When an O atom (bonded to 2 In and 1 Zn; 3.13 Å from the defect) at interstitial H (charge -1; as H on metal; nearest metals Zn at 1.8 Å, In at 1.9 Å, Zn at 2.5 Å, Ga at 2.8 Å and In at 3.1 Å) in low-density a-InGaZnO4 (ρ = 5.53 g/cm³) is calculated with r2SCAN (remark: not checked against measurements; a learned potential made the glass; usually not the lowest form at this charge; without the cell's charged background, about 0.2 eV higher per unit of positive charge; with the core hole its sign may differ), the initial-state O 1s binding-energy shift (relative to its element's mean in the defect-free film) is -0.52 eV and the initial-state O 1s binding-energy shift (relative to the same atom without the defect) is -0.02 eV.